According to r²SCAN+rVV10, Bi<sub>2</sub>SnSe<sub>4</sub> (bismuth tin selenide) (#166) has a formation energy per atom of -0.4 eV/atom.
According to r²SCAN+rVV10, IrSnAs (iridium tin arsenide) (#31) has a formation energy per atom of -0.4 eV/atom.
At the r2SCAN level, TcSeS (#216) shows a static ε<sub>r</sub> of 18.
According to r²SCAN+rVV10, K<sub>2</sub>CuVO<sub>5</sub> (potassium copper vanadium oxide) (#11) has a volume per atom of 16 Å³/atom.
According to r2SCAN, KNaPb2O3 (R32) has a formation energy per atom of -1.4 eV/atom.
At the r²SCAN+rVV10, from the Fermi surface level, Li<sub>2</sub>Si (lithium silicide) (#166) shows a ⟨ω<sub>p</sub>⟩ of 4.17 eV.
At the r²SCAN+rVV10 level, ordered CsBr<sub>2.25</sub>Cl<sub>0.75</sub> (#31) shows a volumetric mass density of 3.91 g/cm³, a decomposition energy (negative if stable) of 0 meV atom⁻¹ and an atomization energy per atom of 2.47 eV/atom.
At the r²SCAN+rVV10 level, KGeBrF<sub>2</sub> (#62) shows a volume per atom of 24 Å³/atom.
At the Boltzmann equation in r²SCAN level, Y<sub>3</sub>ONSe<sub>2</sub> (#12) shows a fractional contribution of intermode tunnelling to κ<sub>ph</sub> at T = 300 K from the phonon Boltzmann equation in r2SCAN of 4 %, an average lattice thermal conductivity at 300 K (r2SCAN) of 4.6 W/m-K, a κ<sub>L</sub> anisotropy (max/min) at 300 K from the r²SCAN phonon BTE of 1.88, a lowest directional κ<sub>L</sub> at 300 K (r2SCAN, phonon BTE) of 3.48 W/m-K and a r2SCAN BTE mode-averaged phonon linewidth normalized by frequency at 300 K of 1.2 %.
At the r2SCAN level, Rb2K5ZnSn (P-6m2) shows a resistivity ρ at 300 K of 8 micro-ohm cm.
At the r2SCAN level, Na<sub>2</sub>BaH<sub>3</sub>Br (#107) shows a theoretical min. direct gap of 3.68 eV.
Measurements on GaP (F-43m) find a surface energy of 2.6 J/m² (single crystal, (100) face, indentation bend fracture). At the r2SCAN level, the (3 3 1) surface plane of zinc-blende gallium phosphide (#216) (remark: may be polar) shows a surface energy γ of 1.2 J m⁻².
At the PBEsol level, rhombohedral lead zirconate (#160) shows a maximum longitudinal piezoelectric stress coefficient e of 3.94 C/m², a highest effective piezoelectric coefficient d<sub>33</sub> along any direction of 37.7 pC/N, a largest longitudinal piezoelectric voltage constant (g<sub>33</sub>,max) of 66.8 mV m/N, a largest shear piezoelectric strain coefficient in any orientation of 84.0 pC/N, a hydrostatic piezoelectric strain constant of 10.1 pC/N and a largest squared coupling factor for thickness-extensional (TE) vibration of a plate of 17.2 %.
At the r2SCAN level, NiSi<sub>5</sub>P<sub>3</sub> (#22) shows a largest atom-resolved magnetic moment of 0.37 μB, a μ_0M_s of 0.00 T, a modulus of the electron spin polarization P(E<sub>F</sub>) of 0.0 % and an energy of the lowest non-ferromagnetic order relative to the ferromagnetic state of -10 meV per magnetic atom.
At the r2SCAN level, rhombohedral KZn₄P₃ (R-3m) shows a highest Γ-point phonon frequency without LO–TO splitting of 328 1/cm, a frequency of the lowest-lying optical mode of 50 1/cm and a frequency of K vibrating in phase with its periodic images of 118 1/cm.
According to r2SCAN, FrV<sub>3</sub>O<sub>6</sub>(TeO<sub>3</sub>)<sub>2</sub> (#173) has a formation energy per atom of -2.0 eV/atom.